1. m-phase Hf₀.₅Zr₀.₅O₂ (P21/c) containing aluminum at 6.25% and tantalum at 6.25% of all cations, stress-free, one quasi-random Hf14Zr14Al2Ta2O64 cell: HSE06 (remark: not checked against measurements) theoretical band-gap energy (counting any defect levels) 5.24 eV
2. β-trisilicon tetranitride, substitutional Hg impurity at the Si site (HgSi), charge -2, atom: N with 2 Si at 1.63 to 1.64 Å and 1 Hg at 2.09 Å, 2.1 Å from the defect: r2SCAN ΔSCF (remark: such values missed their lab check) nitrogen 1s core-electron binding energy minus its value at the same site in the defect-free lattice -2.55 eV, N 1s BE shift referenced to the mean over N sites in the pristine host -2.44 eV, initial-state term of ΔEB(N 1s) (defective minus perfect crystal, same site) -2.24 eV, core-hole screening component of the nitrogen 1s XPS chemical shift vs. the same crystallographic site in the defect-free crystal -0.31 eV
3. substitutional N on an O site near the amorphous Al₂O₃/amorphous InGaZnO₄ interface, 6.5 Å into the amorphous InGaZnO4 from interface 1: TASK (remark: one site in one model; the glass itself may hold the carrier; includes a wider rearrangement of the stack; the same calculation in HSE06 missed its lab check) (+4/+3) charge transition level above the VBM of amorphous InGaZnO₄ 0.06 eV, (+3/+2) charge transition level above the VBM of amorphous InGaZnO₄ 1.58 eV
4. interstitial F in amorphous In-Ga oxide (In:Ga = 1:2), charge -1, as a fluoride ion, with F bonded to Ga at 1.95 Å, In at 2.11 Å: r2SCAN (remark: a learned potential made the glass) highest harmonic LVM wavenumber of the defect in a rigid host 469 cm⁻¹, QTAIM charge of that F atom -0.79 e
5. hydroxylated monoclinic ZrO₂(-111) with 4.5 bridging OH nm⁻², reaction C6H11O* + H* → C6H12O at a full inhibitor layer of 3-hexyne (bound by hexyne + H* → C6H11*; 3.0 per nm²), 1.33 nm² cell: transition-state theory on HSE06-D3(BJ)//r2SCAN+rVV10 (remark: r2SCAN+rVV10 missed its lab check on layers' densities and losses) Arrhenius activation energy for the forward reaction (250 °C) 1.19 eV, decadic logarithm of the rate constant for the forward step in s⁻¹ at 250 °C 1.9, log10 of the backward rate constant (s⁻¹) at 250 °C 12.0, Arrhenius activation energy for desorption of the gaseous product at 250 °C 1.13 eV, log10 of the desorption rate constant of the gaseous product in s⁻¹ at 250 °C 7.6
6. H–O bond scission of OH* to H* + O* over Rh(211): harmonic transition-state theory on r2SCAN+rVV10//rev-vdW-DF2 (remark: the same calculation in rev-vdW-DF2 missed its lab check on barriers; the slab's lower magnetic state isn't used) log10 k_fwd (s⁻¹) at 200 °C 4.3, log10 k_fwd (s⁻¹) at 300 °C 5.8, log10 k_fwd (s⁻¹) at 400 °C 6.9, log10 of the backward rate constant in site⁻¹ s⁻¹ at 300 °C and unit coverages 6.1
7. Si₂₂C₂₂O₃₃H₆₆ model of organosilicate glass (SiCOH) with a methyl-to-silicon ratio of 1, reaction Si-CH3 + HCl → Si-Cl + CH4 of one molecule with one Si-CH3 bond, at one 1.84 Å bond picked as typical, with the attacked Si bonded to 3 O and 1 C, and the leaving C to 3 H and 1 Si at angles of 111°, 111° and 111° to the bond: transition-state theory on r2SCAN+rVV10 (remark: not checked against measurements; the glass is a bond-switching model; may be several orders of magnitude too high; no tunnelling or back reaction) log10 of the rate constant in s⁻¹ from the pre-reaction complex at 25 °C -23.3, lg r at 25 °C (reaction frequency r per bond in s⁻¹, gas uptake equilibrated at 1 bar) -23.4
8. substrate-free HfO₂ film with a thickness of 2 cation layers, cut parallel to the (001) plane of the polar Pca21 crystal, polar axis c, in-plane lattice relaxed, with areas as cut, bare, faces named by its polarization as cut: HSE06 on r2SCAN+rVV10 geometries (remark: not checked against measurements; the film left that phase as it relaxed, and what it became depends on the search) surface excess energy per unit area relative to the parent crystal, averaged over both sides 0.668 J/m^2, E − E(bulk monoclinic P21/c) 619.0 meV per cation, vacuum level difference between the polar faces (positive minus negative) 0.00 eV
9. CuAl₂ (copper dialuminide) (I4/mcm), sulfur trapped by the copper vacancy, S next to 5 Al and 1 Cu, one Al atom moved from its own site to a site of Cu: PBEsol on rescaled r2SCAN geometries (remark: not checked against measurements) vacancy trapping energy of interstitial sulfur neglecting zero-point energy (positive when trapping is favorable) 0.59 eV, S–vacancy binding energy (relative to interstitial S, positive for attraction, with r2SCAN ZPE correction) 0.60 eV
10. low-density a-InGaZnO₄ model with ρ = 4.75 g·cm⁻³, O atom (bonded to 2 In and 2 Zn; 3.46 Å from the defect) at interstitial H (charge +1; as a hydroxyl; nearest metals Zn at 2.4 Å, Ga at 2.5 Å, Ga at 2.6 Å, In at 2.8 Å and In at 3.0 Å): r2SCAN (remark: not checked against measurements; a learned potential made the glass; includes a lasting rearrangement of the glass; without the cell's charged background, about 0.2 eV higher per unit of positive charge; with the core hole its sign may differ) initial-state contribution to the O 1s binding energy shift from the average over O atoms in the defect-free film 0.05 eV, ΔEB(O 1s, initial state) with respect to the same site in the defect-free cell 0.49 eV
11. D019 Ni₃Sn, r2SCAN structure: HSE06 areal ballistic conductance for transport normal to the (0001) plane 0.855 ×10¹⁵ S/m², areal ballistic conductance for transport normal to the (10-10) plane 0.472 ×10¹⁵ S/m², areal ballistic conductance for transport normal to the (11-20) plane 0.494 ×10¹⁵ S/m², areal ballistic conductance for transport normal to the (10-11) plane 0.692 ×10¹⁵ S/m²
12. α-cristobalite SiO2(101) with 4.9 Si-CH3 per nm², O atom (in C5H8O2; bonded to C, and to Si of the surface; accepting an H bond from O) of reacted acetylacetone (enol) (turned into C6H11O2 (with CH3 from the slab, on Si)), coverage 0.61 per nm²: PBEsol ΔSCF on r2SCAN+rVV10 geometries (remark: its lab check passed, but had no case like this; other products may be lower) O 1s binding energy (referenced to the vacuum level of the adsorbate-free surface, calibrated to one measured line) 536.86 eV, O 1s chemical shift referenced to the substrate's own O 1s line 0.06 eV
13. gas-phase dissociation InMe2(NHtBu) → InMe(NHtBu) + CH3: ωB97M-V//ωB97X-D3(BJ) (remark: not checked against measurements) ΔE_diss(0 K) 2.78 eV
14. gas-phase dissociation Ru(MeCp) → Ru + MeCp: ωB97M-V//ωB97X-D3(BJ) (remark: not checked against measurements; an atom's spin-orbit lowering may be too small) ΔE_diss(0 K) 3.25 eV
15. Pca2₁ ZrO₂ with 3.12% Ge on the cation sites, stress-free, one quasi-random Zr31GeO64 cell, single domain, axis 1 the long one and 3 along the polarization as counted from fluorite: r2SCAN+rVV10 (remark: not checked against measurements) d33 -2.6 pm/V, d31 -3.7 pm/V, d32 -3.1 pm/V, d15 -3.8 pm/V, d24 10.0 pm/V, effective piezoelectric coefficient d33,f of a clamped film along c -4.60 pm/V
16. the aqueous cleavage of the Si-O bond of Si(OSiH3)2(OH)-OSiH3 (a cluster model of SiO2) by two HF, 3 further explicit waters, etchant at 1 mol/L, its parts already together, associative path: ωB97M-V/C-PCM//B3LYP-D4 (remark: this method missed its lab check; the change with temperature is unreliable) per-bond log10 TST rate (rate in s⁻¹) for 1 M preassociated etchant at T = 80 °C 0.4
17. MoS₂ (moly disulfide) (P6₃/mmc), 2H polytype, in tension along [2-1-10], other stresses relaxed: r2SCAN+rVV10 (remark: the structure may change to another form before the highest stress) transverse strain ε_[0001] under an applied tensile strain of 15.3% -2.9 %, transverse strain ε_[0001] under an applied tensile strain of 15.6% -4.1 %, transverse strain ε_[0001] under an applied tensile strain of 15.9% -4.8 %, transverse strain ε_[0001] under an applied tensile strain of 16.2% -4.4 %, transverse strain ε_[0001] under an applied tensile strain of 16.9% -4.3 %, transverse strain ε_[0001] under an applied tensile strain of 17.5% -4.8 %
18. bare NiAl(110), Cl atom (bonded to Al and Ni of the surface) of reacted PCl3 (split into P (on Al and Ni) and 3 × Cl (on Al and Ni)), coverage 1.08 per nm²: r2SCAN on r2SCAN+rVV10 geometries (remark: other products may be lower) ground-state Bader charge of Cl -0.73 e, net Bader charge of the core-ionized chlorine atom, core-hole charge included -0.11 e, Bader electron gain ΔN of the adsorbate in response to core ionization (overestimates the transferred charge) 0.46
19. amorphous Al₂O₃ with 7.2 OH/nm², reaction O-H* + AlMe2(OiPr) → O-AlMe2* + iPrOH (AlMe2(OiPr) = isopropoxodimethylaluminium) at a full inhibitor layer of acetylacetone (enol) (bound by Hacac + OH* → C5H7O2* + H2O; 3.6 per nm²), less one molecule per cell,, 1.11 nm² cell: HSE06-D3(BJ)//r2SCAN+rVV10 (remark: not checked against measurements; one patch of a glass that a learned potential made; the slab has a lower form) net reaction energy with reactants and products at infinite separation -0.98 eV
20. 3-layer stack of BN in Ab Bc Ca stacking, sites lettered from the bottom, anions in capitals, doped by two symmetric gates, carriers at 300 K, atoms held fixed: rev-vdW-DF2 with spin-orbit coupling (remark: not checked against measurements; rough if the carriers fill a light pocket) Fermi-level offset EF − Ev at a p-type sheet carrier concentration of 3×10¹³ cm⁻² 0 meV, Fermi-level offset EF − Ev at a p-type sheet carrier concentration of 1×10¹³ cm⁻² 26 meV, Fermi-level offset EF − Ev at a p-type sheet carrier concentration of 0.3×10¹³ cm⁻² 54 meV
21. antiparallel bilayer of PtS2 with its upper layer shifted 5/12 of the cell's long diagonal from AbC CbA stacking, under a vertical pressure of 8 GPa, sites lettered from the bottom, anions in capitals, AbC AcB is at 1/3: r2SCAN+rVV10 (remark: not checked against measurements) energy (enthalpy) measured from the AbC AcB registry 43.25 meV per unit cell, vertical distance between the nearest atomic planes of adjacent layers 2.406 Å, potential step (top vacuum minus bottom vacuum) 134.7 mV
22. Pt(CH₂CHCH)(ads) on PtSi(011) (b < a < c setting) with outermost Si layer: optB88-vdW//rev-vdW-DF2 (remark: the same calculation in rev-vdW-DF2 missed its lab check) E_form (ref. Pt(s), CH₄(g), H₂(g)) 2.46 eV
23. Ru(tmm)(CO)3 adsorbed on Ru(0001), tmm: trimethylenemethane: optB88-vdW//rev-vdW-DF2 (remark: the same calculation in rev-vdW-DF2 missed its lab check; some starts fell apart, so it may be short-lived) chemisorption or physisorption energy (negative if bound) -3.22 eV, formation energy ΔEf with respect to solid ruthenium and gaseous CH₄, H₂O and H₂ 6.72 eV
24. CHNH* → CH* + NH* on TiSi(210) (Si-term., b < c < a): rev-vdW-DF2 (remark: not checked against measurements) reaction energy with each species adsorbed separately -0.85 eV